DFT results

Formula & Symmetry & System & Theory & Remark & Surface formation energy with respect to the bulk and H₂ molecules [J/m2] \\
\hline
SiGe(112̄0) & P3̄m1, No. 164 & 5.9 Å film, hydrogen-capped & PET-OMAD-S (machine-learned potential) & - & 0.218 \\
Ge₃Sn(110) & C2/m, No. 12 & 4.0 Å film, hydrogen-capped & WC & doubtful: it includes the strain energy of another functional's geometry & 0.281 \\
4H-germanium(0001) & P6₃/mmc, No. 194 & 19.7 Å film, hydrogen-capped & GGA-PBEsol & - & 0.267 \\
2H-silicon carbide(112̄0) & - & 9.2 Å film, hydrogen-capped & SevenNet-l3i5 (machine-learned potential) & - & -0.103 \\
SnGe & F-43m & (110) surface, 4.3 Å film, hydrogen-capped & GGA-PBE & doubtful: it includes the strain energy of another functional's geometry & 0.308 \\
Ge₂Si(100) & C2/m, No. 12 & 6.0 Å film, hydrogen-capped & PET-OMAD-S (machine-learned potential) & - & 0.229 \\
BC8 silicon(110) & - & 9.3 Å film, hydrogen-capped & WC & doubtful: it includes the strain energy of another functional's geometry & 0.168 \\
lonsdaleite (carbon) & - & (101̄0) surface plane, 8.7 Å film, hydrogen-capped & PET-OMat-S (machine-learned potential) & - & -0.866 \\
SnSi₂Ge₃(112̄0) & P3m1, No. 156 & 4.0 Å film, hydrogen-capped & GGA-PBE & doubtful: it includes the strain energy of another functional's geometry & 0.226 \\
GeSi₃(100) & C2/m, No. 12 & 19.0 Å film, hydrogen-capped & MACE-MPA-0 (machine-learned potential) & - & 0.114 \\
Si₃Ge₂Sn(100) & Imm2, No. 44 & 8.0 Å film, hydrogen-capped & DFT-LDA & doubtful: it includes the strain energy of another functional's geometry & 0.115 \\
Sn₂GeSi(112̄0) & R3m, No. 160 & 4.2 Å film, hydrogen-capped & AM05 & doubtful: it includes the strain energy of another functional's geometry & 0.114 \\
GeSi₂(112̄0) & P3m1, No. 156 & 7.8 Å film, hydrogen-capped & PET-MAD-S 1.6 (machine-learned potential) & - & 0.287 \\
α-Sn & Fd-3m & (110) surface, 11.5 Å film, hydrogen-capped & PET-OMAD-S (machine-learned potential) & - & 0.498 \\
SnSiGe₂(112̄0) & R3m, No. 160 & 6.2 Å film, hydrogen-capped & GGA-PBE & doubtful: it includes the strain energy of another functional's geometry & 0.229 \\
SiSn & Pmm2 & (100) surface, 14.7 Å film, hydrogen-capped & PET-OMat-S (machine-learned potential) & - & 0.122 \\